DFT results

Calculations on Cu adatom (single) on Cu(111), top layer Cu_3Sn in composition with PBEsol (remark: not checked against measurements; the added element's arrangement is assumed) yield a ΔE_hop, easy direction of 0.425 eV and an adatom–surface atom exchange barrier, Eex of 0.981 eV.